With HSE06 hybrid DFT, we obtain for an antimony vacancy in BiSb3Te6 in R3m (position 3a, x/a = 0, y/b = 0, z/c = 0.6) a (-1/0) thermodynamic transition level above the valence band edge of 0.00 eV, a (-1/0) thermodynamic transition level below the conduction band edge of 0.54 eV, a (-2/-1) thermodynamic transition level above the valence band edge of 0.00 eV, a (-2/-1) thermodynamic transition level below the conduction band edge of 0.54 eV, a (-3/-2) thermodynamic transition level above the valence band edge of 0.00 eV and a (-3/-2) thermodynamic transition level below the conduction band edge of 0.54 eV. With r²SCAN with HSE06 band edges, we obtain for carbon at the tin position in antifluorite Mg2Sn in Fm-3m (at the defect's most favorable μ limit) a formation energy at the VBM for charge state 0 of 2.46 eV.